{"formula": "Ho2V2O7 pyrochlore", "xc": "r²SCAN+rVV10", "remark": "4f moments left out", "net magnetic moment μ [μB per atom]": 0.18}
{"formula": "Ag2GeTe2S", "sg": "Cmc21, orthorhombic", "xc": "G₀W₀@r²SCAN (with r²SCAN's spin-orbit coupling added)", "calculated spin-orbit-corrected G0W0 minimum direct gap [eV]": 0.78, "calculated offset of the smallest direct gap above the band gap in G0W0 with SOC [eV]": 0.14}
{"formula": "Ru2Rh", "sg": "Cmcm, orthorhombic", "xc": "RPBE", "RPBE ΔE_ads(*H) [eV]": -0.443}
{"formula": "zircon-type LuPO4", "sg": "I41/amd", "xc": "PBEsol, at the ground state's structure", "predicted Ce³⁺ 5d level position below the host CBM [eV]": 0.92}
{"formula": "Cu3TaTe3S", "sg": "R3m, rhombohedral", "xc": "r²SCAN+rVV10", "E_f [eV/atom]": -0.39}
{"formula": "CaCoPt2Si2", "sg": "Cmmm", "xc": "r2SCAN", "average volume per atom [A^3/atom]": 15.5}
{"formula": "RaV4O10", "sg": "P-1", "xc": "r²SCAN+U", "calculated density [g/cm^3]": 4.74, "E_compound − E_competing phases [meV per atom]": 30}
{"formula": "titanium carbosilicide", "sg": "P63/mmc, hexagonal", "case": "isolated Br solute atom", "xc": "r2SCAN", "heat of solution of bromine on the carbon sublattice [eV]": 3.14, "ΔH_sol(Br on C site) at saturation [eV]": 4.81, "Br_C defect relaxation volume ΔV_rel [Å3]": 12.9}
{"formula": "Ni6AlGe", "sg": "Fm-3m, cubic", "xc": "r2SCAN", "maximum atomic magnetic moment μ_max [Bohr magnetons]": 0.25, "Js [T]": 0.16, "magnitude of the spin polarization at the Fermi level [%]": 67, "energy change from FM to the most stable non-FM ordering [meV per magnetic atom]": 11}
{"formula": "perovskite YRuO3", "xc": "r2SCAN", "bulk modulus B0 [GPa]": 205}
{"formula": "Sm2C2Te", "sg": "C2/c", "xc": "r2SCAN", "E_f [eV/atom]": -0.93}
{"formula": "Zn2GeSe4", "sg": "I-42m, tetragonal", "xc": "the study of doping limits (r²SCAN, against HSE06's band edges)", "n-type doping limit below the conduction band minimum [eV]": 0.58, "EF − EV at the p-type doping limit [eV]": 0.42, "larger of the n-type and p-type doping limits [eV]": 0.58}
{"formula": "Co3Os", "sg": "Fm-3m", "xc": "r2SCAN", "calculated density [g/cm^3]": 12.52, "E_compound − E_competing phases [meV per atom]": 222, "E_coh [eV/atom]": 5.35, "Fermi-level density of states [per eV per atom]": 0.90}
{"formula": "Dy3Pt7Ge4", "sg": "C2/m, monoclinic", "xc": "r2SCAN", "E_f [eV/atom]": -1.02}
{"formula": "LiCuTe", "sg": "P4/nmm, tetragonal", "xc": "r²SCAN+rVV10", "E_f [eV/atom]": -0.58}
{"formula": "CaAcIn", "sg": "P63/mmc, hexagonal", "case": "(11-24) slab", "xc": "r2SCAN", "specific surface energy [J/m^2]": 0.84}